DFT results

Calculations on Mo dissolved in copper (space group Fm3̄m) with PBEsol on r²SCAN geometries (remark: the same calculation in r2SCAN missed its lab check on differences between solutes) yield an activation energy for vacancy-mediated diffusion at equilibrium, referenced to the most stable site of 2.14 eV.
With PBEsol on r²SCAN geometries, we obtain for Al dissolved in tantalum (space group Im3̄m) (remark: the same calculation in r2SCAN missed its lab check on differences between solutes) an activation energy for vacancy-mediated diffusion at equilibrium, referenced to the most stable site of 3.76 eV.